| Crystal | Space group | Case | Method | Remark | Result |
|---|---|---|---|---|---|
| NiAg intermetallic | P6̄m2 | - | TPSS | - | average Fermi velocity 3.268 10⁵ m/s; largest local magnetic moment (spin contribution) 0.317 μB |
| hcp Ni | - | - | WC | doubtful | average Fermi velocity 2.100 10⁵ m/s |
| B2 AlRu | Pm3̄m | - | PBEsol | doubtful | average Fermi velocity 5.696 10⁵ m/s |
| CGePbS | P3m1 | -1.5% biaxial strain in the (0001) plane, other dimensions held | PBEsol+D3(BJ) | - | average Fermi velocity 2.623 10⁵ m/s |